Calculated properties

[HSE] AlNiFe2C [P4/mmm, #123] (remark: doubtful): energy of formation = 0.0 eV/atom
[GGA-PBEsol] InAu6Ba2 [Fm-3m, #225]: energy of formation = -0.5 eV/atom
[r²SCAN] PdRu3Sc4 [Cmmm, #65]: energy of formation = -0.7 eV/atom
[r²SCAN] Sn2SSeTe2 [P1, #1] (remark: doubtful: it includes the strain energy of another functional's geometry): energy of formation = -0.2 eV/atom
[GGA-PBEsol] IrRuLaAsP [C222, #21]: energy of formation = -0.9 eV/atom
[r²SCAN] NbIr2 [C2/m]: energy of formation = -0.4 eV/atom
[TM] MoWNbTa [Imm2, #44] (remark: doubtful: it includes the strain energy of another functional's geometry): energy of formation = -0.1 eV/atom
[MACE-MPA-0 (machine-learned potential)] Fe5V4Ge [P4/mmm, #123]: energy of formation = -0.1 eV/atom
[HSE] Al5Rh2Ti [P2/m, #10]: energy of formation = -0.6 eV/atom
[r²SCAN] Co5IrMo2 [Amm2, #38]: energy of formation = 0.0 eV/atom
[GGA-PBEsol] InAgTe2 [Pna2_1, #33]: energy of formation = -0.2 eV/atom; vs experiment: InAgTe2 (I-42d): formation enthalpy -123 kJ/mol
[BEEF-vdW] Bi6Sc3Y5As2 [R-3m, #166] (remark: doubtful: it includes the strain energy of another functional's geometry): energy of formation = -0.8 eV/atom
[WC] K3O4F [I4/mmm, #139] (remark: doubtful: it includes the strain energy of another functional's geometry): energy of formation = -1.4 eV/atom
[RPA@r2SCAN] GaZnAg6 [P-6m2, #187]: energy of formation = 0.0 eV/atom
[TM] HgCu2SiSeTe3 [Cm, #8] (remark: doubtful: it includes the strain energy of another functional's geometry): energy of formation = -0.1 eV/atom
[PET-OMat-S (machine-learned potential)] YCuSTe [P21/c]: energy of formation = -1.2 eV/atom
[GGA-PBEsol] V2CrBaO8 [P-3m1, #164]: energy of formation = -2.4 eV/atom
[SCAN+rVV10] Ti2Pt3 [Immm] (remark: doubtful: it includes the strain energy of another functional's geometry): energy of formation = -1.1 eV/atom
[revTPSS] NaCrS2 [P-3m1]: energy of formation = -1.0 eV/atom
[r²SCAN] Cu7Al [P-6m2, #187]: energy of formation = -0.1 eV/atom
[r²SCAN] Zn2Mg2HgSeTe4 [Cm, #8]: energy of formation = -0.7 eV/atom
[rev-vdW-DF2] CuLaGeI [R-3m, #166]: energy of formation = -0.9 eV/atom
[LDA] IrCuAg2Co2 [C2/m, #12] (remark: doubtful: it includes the strain energy of another functional's geometry): energy of formation = 0.4 eV/atom
[GGA-PBEsol] BiAgNa2S4 [P-42c, #112], P-4 site ordering, fraction of unlike pairs = 67%: energy of formation = -0.4 eV/atom
[GGA-PBEsol] HgAuSc [P4/mmm, #123]: energy of formation = -0.6 eV/atom
[WC] Li3MoO3F3 [R3] (remark: doubtful: it includes the strain energy of another functional's geometry): energy of formation = -2.6 eV/atom
[PET-OMat-S (machine-learned potential)] MoZr2Li [P4/mmm, #123]: energy of formation = 0.1 eV/atom
[HSE] CsPo [Pbam]: energy of formation = -0.9 eV/atom
[LDA] V2Cu5Pd [P-4m2]: energy of formation = 0.1 eV/atom
[MACE-MPA-0 (machine-learned potential)] cubic MoC: energy of formation = 0.2 eV/atom; vs experiment: MoC (phase not stated): formation enthalpy -8.368 kJ/mol (298 K)
[r²SCAN] Cr2Ag2O7 [C2/m, #12]: energy of formation = -1.3 eV/atom; vs experiment: Cr2Ag2O7 (P-1): formation enthalpy -1218 kJ/mol (298 K)
[PET-OMat-S (machine-learned potential)] Zn2PtGe [P6_3/mmc, #194]: energy of formation = -0.3 eV/atom